Calculated properties

compound & case & theory & remark & result \\
\hline
TiN (100), bare & reaction C5HF6O2* + H2 → Hhfac + H* at a full inhibitor layer of hexafluoroacetylacetone (enol) (bound by Hhfac → C5HO2F6* + ½ H2; 2.8 per nm²), supercell area of 1.78 nm² & r2SCAN+rVV10 & an unconfirmed saddle; its electronic state is in doubt & lower bound for the imaginary normal-mode frequency of the first-order saddle point 178 cm-1; ΔE$_{ZPE}$ of the transition state with respect to the isolated reactants 0.19 eV \\
W(110) (clean surface) & reaction C6H6N* + H2O → aniline + OH* at a full inhibitor layer of aniline (bound by aniline → C6H6N* + ½ H2; 2.7 per nm²), supercell area of 1.48 nm² & r2SCAN+rVV10 & - & lower bound for the imaginary normal-mode frequency of the first-order saddle point 862 cm-1; ΔE$_{ZPE}$ of the transition state with respect to the isolated reactants 0.01 eV \\
(110) face of silicon in which every outermost atom carries one hydrogen atom & reaction Si-H* + HfCp(NMe2)3 → Si-Hf(C5H5)(NMe2)2* + HNMe2 (HfCp(NMe2)3 = (cyclopentadienyl)tris(dimethylamido)hafnium), supercell area of 1.25 nm² & r2SCAN+rVV10 & - & lower bound for the imaginary normal-mode frequency of the first-order saddle point 994 cm-1; ΔE$_{ZPE}$ of the transition state with respect to the isolated reactants 0.02 eV \\
product state of O-H* + RuCp2 → O-Ru(C$_{5}$H$_{5}$)* + CpH on amorphous TiO$_{2}$ with 4.1 OH per nm² & reaction Ru(C5H5)* + H2 → RuH* + CpH, supercell area of 1.46 nm² & r2SCAN+rVV10 & one patch of a glass that a learned potential made; the reference surface relaxed to a lower form & lower bound for the imaginary normal-mode frequency of the first-order saddle point 156 cm-1 \\
amorphous WO3 with 4.1 OH per nm² (a model of tungsten's native oxide), carrying the product of O-H* + Ru(C6H6)(chd) → O-Ru(C6H6)(chd·H)* & reaction Ru(C6H6)(chd·H)* + H2 → Ru(chd·H)(H2)* + C6H6 (with the co-reactant's H-H bond parted), supercell area of 1.46 nm² & r2SCAN+rVV10 & an unconfirmed saddle; one patch of a glass that a learned potential made & lower bound for the imaginary normal-mode frequency of the first-order saddle point 38 cm-1 \\
bare Mo(110) & reaction C5H9O* + H2 → C5H10O + H* at a full inhibitor layer of pivalic acid (bound by tBuCOOH → C5H9O* + O* + ½ H2; 2.6 per nm²), 1.54 nm² cell & r2SCAN+rVV10 & - & lower bound for the imaginary normal-mode frequency of the first-order saddle point 773 cm-1; ΔE$_{ZPE}$ of the transition state with respect to the isolated reactants 0.07 eV \\